{"formula": "orthorhombic Zr3Te4", "sg": "Cmmm", "xc": "r2SCAN meta-GGA", "magnetic moment [μB/atom]": 0.0}
{"formula": "rock-salt silver fluoride", "xc": "r2SCAN meta-GGA", "magnetic moment [μB/atom]": 0.0}
{"formula": "tetragonal lithium calcium silicate (Li2CaSiO4)", "sg": "I-42m", "xc": "r2SCAN+rVV10", "magnetic moment [μB/atom]": 0.0}
{"formula": "cubic triiron aluminide (Fe3Al)", "sg": "Fm-3m", "measured": "saturation moment per atom = 1.3 μB", "xc": "r2SCAN meta-GGA", "magnetic moment [μB/atom]": 1.9}
{"formula": "orthorhombic Ir2Si", "sg": "Pnma", "xc": "r2SCAN meta-GGA", "magnetic moment [μB/atom]": 0.0}
{"formula": "monoclinic CoMgF6", "sg": "C2/m", "xc": "r2SCAN+U", "magnetic moment [μB/atom]": 0.0}
{"formula": "monoclinic ordered Sb2Te1.5Se1.5", "sg": "Cm", "xc": "r2SCAN meta-GGA", "magnetic moment [μB/atom]": 0.0}
{"formula": "hexagonal Os3Mn", "sg": "P6_3/mmc", "xc": "r2SCAN meta-GGA", "magnetic moment [μB/atom]": 0.3}
{"formula": "orthorhombic Al2Li2SiO6", "sg": "C222", "xc": "r2SCAN meta-GGA", "magnetic moment [μB/atom]": 0.0}
{"formula": "K2TaCl6", "sg": "I4/mmm", "xc": "r2SCAN meta-GGA", "remark": "the magnetic order is undecided", "magnetic moment [μB/atom]": 0.1}
{"formula": "rhombohedral La3Ba5S8", "sg": "R-3m", "xc": "r2SCAN meta-GGA", "magnetic moment [μB/atom]": 0.0}
{"formula": "BiInO4", "sg": "Cmmm", "xc": "r2SCANh", "magnetic moment [μB/atom]": 0.0}